Simulation summary

formula, space group, system, theory, remark, formation energy [eV per atom]
tetragonal Sc5AlN6, P4/mmm, -, DFT-LDA, doubtful: it includes the strain energy of another functional's geometry, -2.39
BaSr2S3, C2/m, -, r2SCAN meta-GGA, -, -2.46
tetragonal TaTiNbMo5, I4mm, -, r2SCAN meta-GGA, -, -0.13
NaZnCdInS4, P1, P1 order with 80% unlike pairs, HSE06 hybrid DFT, -, -0.84
triclinic Cu2C3S3, P-1, -, WC, doubtful: it includes the strain energy of another functional's geometry, 0.06
orthorhombic CoCuAl, Imma, -, DFT-LDA, doubtful: it includes the strain energy of another functional's geometry, -0.10
tetragonal Gd2NiAl4Si2, I4/mmm, -, MS-B86bl, doubtful: it includes the strain energy of another functional's geometry, -0.59
Co7Rh, Imm2, -, DFT (PBEsol), -, 0.03
orthorhombic Zr2Co4MgZn, Amm2, -, r2SCAN meta-GGA, doubtful: it includes the strain energy of another functional's geometry, -0.09
trigonal HfZr2S2Se4, P3m1, -, vdW-DF2, -, -1.51
cubic Ag2CuSn, Fm-3m, -, SevenNet-0 (machine-learned potential), -, 0.09
MgSn5S6, C2/m, -, MACE-MPA-0 (machine-learned potential), -, -0.54
tetragonal Al7PSb6, I-4m2, -, PET-MAD-S 1.6+D3(BJ) (machine-learned potential), -, -0.26
monoclinic SrSb2, P21/m, -, DFT (PBEsol), -, -0.70
monoclinic Rb2Ge3Te5, C2/m, -, DFT-LDA, doubtful: it includes the strain energy of another functional's geometry, -0.36
tetragonal LaPtPb2Si, I4mm, -, HSE06 hybrid DFT, -, -0.56
cubic K2ZrTaN6, Fm-3m, -, rSCAN, doubtful: it includes the strain energy of another functional's geometry, 0.19
rhombohedral Al6MoO12, R-3, -, WC, doubtful: it includes the strain energy of another functional's geometry, -2.82
cubic MoReIrGe, F-43m, -, rSCAN, -, 0.27
rhombohedral MgLa2SiO6, R-3, -, r2SCAN meta-GGA, -, -3.50
cubic SrZnYTaO6, F-43m, -, HSE06 hybrid DFT, -, -2.74
orthorhombic Sc2Zn5In, Amm2, -, MACE-MPA-0 (machine-learned potential), -, -0.29
rhombohedral Zr3FeSe6, R-3, -, PET-OMat-S (machine-learned potential), -, -1.15
orthorhombic MgAl2Se4, Ama2, -, MS-PBEl, doubtful: it includes the strain energy of another functional's geometry, -0.99
orthorhombic K2CuAgHf2Te6, Amm2, -, AM05, doubtful: it includes the strain energy of another functional's geometry, -0.71
Ge4SnO5, I4, -, DFT-LDA, doubtful: it includes the strain energy of another functional's geometry, -1.10
KAs4N3O6, P6/mmm, -, rev-vdW-DF2, -, -1.01
hexagonal Cu6CoNi, P-6m2, -, DFT-LDA, doubtful: it includes the strain energy of another functional's geometry, 0.06
rhombohedral Pb5SSeTe3, R3m, -, r2SCAN meta-GGA, -, -0.38
cubic CrMn2Co, Fm-3m, -, r2SCAN meta-GGA, "doubtful: the run may have ended in a false, metastable or unconverged electronic or spin state", 0.36
cubic Hf4B3C, Pm-3m, -, BLYP, doubtful: it includes the strain energy of another functional's geometry, -0.57
tetragonal Sr2CuMn3P4, P-4m2, -, HSE06 hybrid DFT, doubtful: it includes the strain energy of another functional's geometry, -0.68